| formula | case | theory | remark | result |
|---|---|---|---|---|
| a-HfO2 with a surface OH coverage of 6.7 per nm² | dichlorobis(cyclopentadienyl)hafnium adsorbed on a full inhibitor layer of aniline (bound by aniline + OH* → C6H6N* + H2O; 4.2 per nm²), simulation cell cross-section 1.19 nm² | transition-state theory on rev-vdW-DF2//r2SCAN+rVV10 | not checked against measurements; one patch of a glass that a learned potential made; with estimated vibrations | activation energy of non-dissociative desorption at 250 °C (Arrhenius) 0.52 eV; log10 of the molecular desorption rate constant in s⁻¹ at 150 °C 11.5; log10 of the molecular desorption rate constant in s⁻¹ at 250 °C 12.7 |
| gaseous SiMe3(CH2tBu) | name: trimethyl(neopentyl)silane | binary-encounter-Bethe (BEB) theory on Hartree-Fock orbitals with an ωB97M-V threshold | not checked against measurements | peak electron-impact TICS 25.1 Å²; peak position of the electron-impact ionization cross section 73 eV |
| clean Si(001)-2×1, strained by −3.0% in its plane | reaction SiH3CH3(g) → SiH2CH3* + H* (dissociative adsorption) at the two atoms of one dimer (bare Si and bare Si), 2.22 nm² cell | transition-state theory on rev-vdW-DF2//r2SCAN+rVV10 | r2SCAN+rVV10 missed its lab check on barriers | log10 of the surface reaction rate constant in s⁻¹, starting from the adsorbed state, at 800 °C 10.6; log10 of the surface reaction rate constant in s⁻¹, starting from the adsorbed state, at 1000 °C 10.8 |
| HCOOH* → CHOH* + O* on Mo(110) precovered with 5.3 Cl/nm² | cell cross-section 1.12 nm^2 | optB88-vdW//rev-vdW-DF2 | the same calculation in rev-vdW-DF2 missed its lab check on clean surfaces' barriers; the barrier may be too high, as the path starts above the reactants' lowest state; the layer rearranges into a higher form than its reference, and a lower one may exist | activation energy of the reverse reaction from the separately adsorbed products 1.27 eV; ΔETS relative to the clean surface (gas-phase reference for both) 0.62 eV |